r2SCAN meta-GGA gives Si diffusion via vacancies in NiAl (nickel monoaluminide) (space group Pm-3m, cubic) (solute Si substituted for Ni plus an Ni vacancy as the starting pair, whose minimum-energy configuration has Si on the Al site, rich conditions bounded by the pure elements or by vacancies forming spontaneously, ignoring competing phases) (remark: this method missed its lab check; an upper bound; diffusion in real samples may be far faster) a Ni-rich activation energy for diffusion via equilibrium vacancies of 3.03 eV and an Al-rich activation energy for diffusion via equilibrium vacancies of 1.97 eV.
B3LYP-D4/C-PCM with no outer waters predicts that the aqueous species TaO(C2H4NO2)(OH)4²⁻ (distorted octahedral, singlet, ligand bound by 1 amine N; ligand, in any protonation state: glycinate) has a highest vibrational wavenumber in the harmonic approximation of 3830 cm⁻¹.
r²SCAN on r²SCAN+rVV10 geometries gives an S atom (in F3S; bonded to 3 F, and to O of the surface) of reacted SF4 (split into F3S (on O and Zr) and F (on Zr)) on bare, unpassivated (-111) surface of the monoclinic polymorph of ZrO2 (surface coverage 0.75 nm⁻²) (remark: other products may be lower; less sure, as electrons probably drifted into a level that the hole pulls down) a final-state partial charge on S from Bader analysis, including the charge of the core hole of 2.02 e and a screening electrons gained by the adsorbate with the core hole (Bader count, which overstates charge transfer) of 0.81.
RPBE on r²SCAN geometries predicts that the point defect Sn_i in ZrB2 (zirconium diboride) (space group P6/mmm, hexagonal) (remark: not checked against measurements; may not be converged with the cell's size; it pushes an atom of B off its site) has a dissolution energy of Sn, referenced to bulk Sn of 11.73 eV.
r²SCAN+rVV10//rev-vdW-DF2 gives MoCl5* + SiCl3* → MoCl4* + SiCl4* on the Mo/Si-terminated tetragonal MoSi2(110) surface (remark: the same calculation in rev-vdW-DF2 missed its lab check) a barrier height from the separately adsorbed reactants of 0.78 eV.
r²SCAN+rVV10 predicts that a 6-atom Zn cluster on TiN(111), with a full layer of NH in the places of the next N (unreacted with the surface) (remark: this method missed its lab check; an idealized termination) has an energy of the heaped or upright form relative to the flat-lying form of -0.57 eV.
r2SCAN meta-GGA predicts that IrAl (CsCl prototype), Σ3 (112)[1-10] symmetric tilt grain boundary, Co on Al site (substitutional at the most open Al site, one solute per 0.88 nm²) (remark: not checked against measurements) has a segregation energy from substitutional solution in the IrAl bulk (negative when the solute is bound) of 0.39 eV.
r2SCAN meta-GGA gives H interstitial near the interface of SiO2 and Si0.5Ge0.5(001) strained to Si (8.6 Å into Si0.5Ge0.5 from interface 1, bonded to 1 Ge + 1 Si at charge +1 and to 1 Si at charge -1) (remark: one site in one model; a metastable level in HSE06; includes a wider rearrangement of the stack; the same calculation in HSE06 missed its lab check) a +1/0 CTL relative to the Si0.5Ge0.5 VBM of 0.29 eV.
LAK on r²SCAN geometries gives a Zn atom (bonded to 4 O; 3.18 Å from the defect) at interstitial H (charge +1; as a hydroxyl; nearest metals Zn at 2.3 Å, Zn at 2.5 Å, In at 2.6 Å, In at 2.9 Å and Zn at 2.9 Å) in amorphous InZnO_x (In/Zn = 1/3) (remark: such values missed their lab check; a learned potential made the glass; includes a lasting rearrangement of the glass) an electric quadrupole interaction constant C_Q(⁶⁷Zn) of -10.0 MHz.
DFT (PBEsol) predicts that the band of the symmetric C-H stretch of CH2 bonded to C and Si (mixed with the symmetric C-H stretch of CH3 bonded to O; one mode per cell) at the reacting site after the step N-H* + Si(nPr)(OMe)3 → N-Si(nPr)(OMe)2* + MeOH on β-Si3N4(0001) with surface densities of 6.0 nm⁻² for NH2 and 6.0 nm⁻² for NH (1.5 nm² per periodic cell) (remark: not checked against measurements; the product may have lower forms; rough, from few k-points) has a sum of the two in-plane components of the infrared intensity per cell of 9.2 km/mol.
binary-encounter-Bethe (BEB) theory on G0W0 levels//ωB97X-D3(BJ) predicts that gaseous Mo(CO)5(N2) (name: pentacarbonyl(dinitrogen)molybdenum) (remark: not checked against measurements) has a maximum total electron ionization cross section σ_max of 23.9 Å² and a peak position of the electron-impact ionization cross section of 87 eV.
r²SCAN on r²SCAN+rVV10 geometries predicts that a C atom (bonded to N and 3 C; one of 2 alike) of intact adsorbed SiH2(NHtBu)2 on Ru(0001) surface with a 1/4 ML p(2×2) oxygen adlayer in hcp hollow sites (surface coverage 0.57 nm⁻²) (remark: at best metastable, as a reacted form is lower) has a ground-state Bader charge of C of 0.42 e, a final-state partial charge on C from Bader analysis, including the charge of the core hole of -0.68 e and a screening electrons gained by the adsorbate with the core hole (Bader count, which overstates charge transfer) of 0.30.
transition-state theory on HSE06-D3(BJ)//r²SCAN+rVV10 gives the reaction CH3* → CH2* + H* (decomposition of an adsorbed fragment; the group's H moves to a surface N atom that is three or more bonds from its site, and its C atom bonds to a surface In atom that is two bonds from its site) at two bonded surface atoms (In-CH3 and N-H) on otherwise adsorbate-free InN(10-10) surface (in-plane supercell area 1.61 nm²) (remark: r2SCAN+rVV10 missed its lab check on barriers; its electronic state is in doubt; the path was followed in a higher electronic state) a lg(k/s⁻¹) at 400 °C of 2.8, a lg(k/s⁻¹) at 550 °C of 4.6 and a lg(k/s⁻¹) at 700 °C of 5.8.
TASK on r²SCAN geometries predicts that AlSb (F-43m) with Se on 6.25% of the Sb sites (1.1×10²¹ cm⁻³) (periodic array of neutral dopants, at the undoped r2SCAN+rVV10 lattice, no spin-orbit coupling) (remark: not checked against measurements; the sampled k-points may miss some valleys) has an EF − E_CBM of 0.257 eV.
r2SCAN meta-GGA gives a N_O-Ge_Y pair in bixbyite yttria (charge -2, on the Y site with 6 O at 2.28 Å, atom: Ge with 1 N at 1.86 Å and 2 O at 2.23 to 2.40 Å, part of the defect) a ground-state Bader charge of Ge of 1.12 e.
HSE06 hybrid DFT predicts that the point defect Pt_i in GaAs (gallium(III) arsenide) (charge +1, spin 1/2, about C1 symmetry, nucleus: As with 1 Pt at 2.36 Å and 3 Ga at 2.44 to 2.75 Å, with the most spin) has a ⁷⁵As NQCC of 92.2 MHz, a η of 0.72, a ∫(ρ↑ − ρ↓) dV over the atom's Voronoi cell of 0.427 electrons, a Ns↑ − Ns↓ in the atom's PAW sphere of 0.006 electrons and a p contribution to the site's PAW-sphere spin magnetisation of 0.214 electrons.
r2SCAN meta-GGA predicts that an SnS-type monolayer of Sn2SSe (Sn and S above, Sn and Se below) (in a form with the cell's two metals shifted opposite ways, on the polar form's lattice) (remark: not checked against measurements) has a total-energy difference E − E(polar) of 93.56 meV per 4-atom cell.
PBEsol ΔSCF on r²SCAN geometries predicts that a C_i-Al_Si pair in 4H-silicon carbide (4H polytype, charge +3, on the Si site with 4 C at 1.88 to 1.89 Å, atom: Al with 5 C at 1.87 to 2.13 Å and 2 Si at 2.49 Å, part of the defect) (remark: such values missed their lab check, which had only other elements) has an Al 2p core-level shift with respect to Al_Si in the -1 charge state of 2.73 eV.
PBEsol on HSE06 geometries predicts that Mn on Ti's site in tetragonal SrTiO3 (space group I4/mcm) (charge -1, spin 2, about C1 symmetry, nucleus: Mn with 6 O at 1.92 to 2.10 Å, part of the defect and with the most spin) (remark: not checked against measurements; some of the distortion may be the host's own) has a manganese-55 quadrupolar coupling constant of -46.3 MHz.
ωB97X-D3(BJ) gives the pre-reactive complex for gas-phase ligand exchange between Rh(CH3)2Cl and Al(CH3)3 to form Rh(CH3)3 and Al(CH3)2Cl (singlet state) a distance between the Rh and Cl atoms whose bond is broken in the reaction of 2.28 angstrom, a Rh-Cl Mayer bond order (bond broken by the reaction) of 0.76, a distance between the Al and C atoms whose bond is broken in the reaction of 2.01 angstrom, an Al-C Mayer bond order (bond broken by the reaction) of 0.87, a r_Rh–C (bond formed during the reaction) of 2.56 angstrom and a Rh-C MBO (bond formed on reaction) of 0.20.
r²SCAN+rVV10 predicts that the band of the skeletal bend at N bonded to two C and Hf (mixed with the Hf-N stretch of N bonded to two C and Hf; rock of CH3 bonded to N; one mode per cell) at the reacting site after the step O-H* + HfCp(NMe2)3 → O-Hf(NMe2)3* + CpH on α-cristobalite SiO2(101) with a single-silanol density of 4.9 nm⁻² (1.6 nm² per periodic cell) (remark: not checked against measurements; the product may have lower forms) has a surface-normal component of the infrared intensity per cell of 0.1 km/mol.
r2SCAN meta-GGA predicts that zinc blende GaN co-doped with 12.5% Zn and 12.5% Sn on the cation sites (σ = 0, single SQS configuration, Ga36Zn6Sn6N48) (remark: not checked against measurements) has a lattice parameter a of 4.566 angstrom.
r²SCAN+rVV10 gives an N atom (in C5H16NSi2; bonded to H and 2 Si, and to Co of the surface) of reacted SiMe3(NHSiMe3) (split into C5H16NSi2 (on Co) and CH3 (on Co)) on pristine Co(0001) (surface coverage 0.68 nm⁻²) (remark: other products may be lower) a d(N–H) of 1.02 angstrom, a minimum N–Si bond length of 1.78 angstrom, a longest N–Si bond of 1.81 angstrom, a d(N–Co_surf) of 2.13 angstrom and a vertical distance above the highest heavy atom of the adsorbate-free surface of 2.4 angstrom.
r2SCAN meta-GGA predicts that zinc in place of an tungsten atom in amorphous WSi2 (unweighted average over sites) (remark: not checked against measurements; a learned potential made the glass) has a substitutional formation energy referenced to bulk Zn and bulk W of 1.52 eV.
PBE0-D3(BJ)/SMD//B3LYP-D4 with no outer waters and a literature proton hydration energy predicts that the aqueous half-reaction [WOF5]⁻ + e⁻ ⇌ [WOF5]²⁻ (remark: the same calculation in ωB97M-V/SMD missed its lab check; the method's mean absolute error on like measurements is 0.38 V) has a standard reduction potential on the SHE scale of -0.50 V.
r2SCAN meta-GGA gives an In atom (bonded to 5 O; to 6 O without the defect; 2.38 Å from the defect) at an O vacancy (charge 0; the missing O was bonded to 2 In, 1 Ga and 1 Zn; nearest metals Zn at 1.7 Å, Ga at 1.7 Å, In at 2.4 Å, In at 2.4 Å and Ga at 3.3 Å) in amorphous In-Ga-Zn oxide (In:Ga:Zn = 4:1:1) (remark: such values missed their lab check, which had only other elements; a learned potential made the glass; the sign means little, as η is near 1) a ¹¹⁵In nuclear quadrupole coupling constant (C_Q) of -143 MHz and a quadrupole asymmetry parameter η of 0.92.
HSE06 on r²SCAN+rVV10 geometries gives tetragonal ZrO2:Ce (P42/nmc, Ce at 12.5% of cations) (on a (111) polar-phase template at +2% epitaxial strain, in its own energetically favored orientation, one Zr28Ce4O64 quasirandom configuration) (remark: not checked against measurements; the tetragonal cell is distorted, and is tetragonal only on average) an energy of the highest filled state with respect to the polar Pca2_1 film's, with the anions as the alignment reference of -0.06 eV and a ΔE_CBM vs polar Pca21 film (anion alignment) of 0.06 eV.
r²SCAN on HSE06 geometries gives Li on Al's site in wurtzite AlN (space group P63mc) (charge +1, spin 3/2, about C3v symmetry, nucleus: Al with 4 N at 1.87 to 1.92 Å, 1.92 Å from the atom with the most spin, mean of 3 alike) (remark: the isotropic part lacks core polarization) an a_iso(²⁷Al) of -8.06 MHz and an axial part b of the aluminum-27 hyperfine interaction (A∥ = A_iso + 2b) of 0.54 MHz.
RPBE//rev-vdW-DF2 predicts that the decomposition of adsorbed Mo(NH3)P(PF3)3 to adsorbed MoP(PF3)3 and NH3 over the Mo/N-terminated (001) surface of β-Mo2N has an activation energy (Ea) relative to the adsorbed reactant state of 0.18 eV.
DFT (PBEsol) predicts that antipolar orthorhombic (Pbca) Hf0.5Zr0.5O2 with Al on 6.25% of the cation sites and W on 3.12% of the cation sites (stress-free, one quasi-random Zr15Hf14Al2WO64 cell) (remark: not checked against measurements) has an energy difference from the polar Pca2_1 phase, E − E(Pca2_1) of 1.7 meV per formula unit.
BEEF-vdW on rev-vdW-DF2 geometries gives an ordered monolayer of the phosphonic acid C7H9O3P (R-PO(OH)2 → RPO3H* + ½ H2, R = benzyl) on pristine Mo(110) (packing density 4.09 molecules/nm², 2 per supercell) (remark: not checked against measurements) a ΔE_rxn per molecule (vs uncoated surface + gas, negative if favourable) of -2.53 eV and a work function of the surface without the monolayer of 4.80 eV.
r²SCAN-D4//ωB97X-D3(BJ) predicts that the gas-phase dissociative ionization e⁻ + GeCl3(hfac) → GeCl2(hfac)⁺ + Cl + 2 e⁻ (hfac: hexafluoroacetylacetonato) (remark: not checked against measurements) has an Eth (thermochemical, 0 K) of 10.27 eV.